Within rev-vdW-DF2, the transition state for diffusion of O into the Si-terminated IrSi(011) surface (axes b < a < c, 1.3 O atoms/nm², between its most stable site up to 2.15 Å deep and that 2.15 to 4.3 Å deep) is found to have a frequency ν of the softer of the two O vibrations perpendicular to the diffusion path, host held fixed of 421 cm⁻¹ and a higher of the two O vibrational frequencies perpendicular to the path (host atoms fixed) of 589 cm⁻¹. the saddle point for O migration into the Al-terminated (110) surface of Al3Ti (the most weakly bound atom of an adsorbed layer of 10.0 O atoms/nm² (7 per cell), with the others left on the surface, between its most stable site on the surface and that up to 2.15 Å deep) was studied in rev-vdW-DF2 (remark: the layer reconstructs the surface, and other reconstructions may be lower; rough, as the saddle is mainly a motion of other atoms), where its frequency ν of the softer of the two O vibrations perpendicular to the diffusion path, host held fixed equals 459 cm⁻¹ and its higher of the two O vibrational frequencies perpendicular to the path (host atoms fixed) equals 485 cm⁻¹. surface-bound atomic oxygen on ruthenium (10-10) (1.4 O atoms/nm², most stable site) was studied in rev-vdW-DF2, where its O local vibrational mode (LVM) frequency, lowest of three, host frozen equals 306 cm⁻¹, its middle of three vibrational eigenfrequencies with only the O atom free to move equals 314 cm⁻¹ and its highest of the three O normal-mode frequencies in a rigid host equals 514 cm⁻¹. atomic O on the Rh(111) surface (the most weakly bound atom of an adsorbed layer of 10.6 O atoms/nm² (6 per cell), with the others left on the surface, most stable site) was studied in rev-vdW-DF2, where its O local vibrational mode (LVM) frequency, lowest of three, host frozen equals 402 cm⁻¹, its middle of three vibrational eigenfrequencies with only the O atom free to move equals 410 cm⁻¹ and its highest of the three O normal-mode frequencies in a rigid host equals 524 cm⁻¹. Within rev-vdW-DF2, subsurface interstitial O under the Si-terminated PtSi(011) surface (axes b < a < c, the most weakly bound atom of an adsorbed layer of 10.1 O atoms/nm² (8 per cell), with the others left on the surface, most stable site up to 2.37 Å deep) (remark: a host atom moved far off its site; metastable, as a structure with a displaced host atom lies over 1 eV lower) is found to have an O local vibrational mode (LVM) frequency, lowest of three, host frozen of 311 cm⁻¹, a middle of three vibrational eigenfrequencies with only the O atom free to move of 493 cm⁻¹ and a highest of the three O normal-mode frequencies in a rigid host of 604 cm⁻¹. Within rev-vdW-DF2, O* on Si-terminated CoSi2(111) (2.0 O atoms/nm², most stable site) is found to have an O local vibrational mode (LVM) frequency, lowest of three, host frozen of 177 cm⁻¹, a middle of three vibrational eigenfrequencies with only the O atom free to move of 353 cm⁻¹ and a highest of the three O normal-mode frequencies in a rigid host of 708 cm⁻¹. Within DFT-r2SCAN, a single O atom inserted into amorphous Ir45Ta55 (in one cell, at the most stable site, with nearby atoms Ta 2.05, Ta 2.07, Ta 2.08, Ta 2.10 Å away) (remark: a learned potential made the glass) is found to have a ν_min of the three O modes (host fixed) of 376 cm⁻¹, a rigid-host ν_vib(O) for the middle of the three modes of 437 cm⁻¹ and a highest of the three normal-mode frequencies of oxygen in a rigid host of 578 cm⁻¹. subsurface interstitial O under the Al/Co-terminated CoAl(110) surface (the most weakly bound atom of an adsorbed layer of 10.3 O atoms/nm² (7 per cell), with the others left on the surface, most stable site 2.15 to 4.3 Å deep) was studied in rev-vdW-DF2 (remark: magnetic, but relaxed without spin), where its O local vibrational mode (LVM) frequency, lowest of three, host frozen equals 346 cm⁻¹, its middle of three vibrational eigenfrequencies with only the O atom free to move equals 398 cm⁻¹ and its highest of the three O normal-mode frequencies in a rigid host equals 638 cm⁻¹.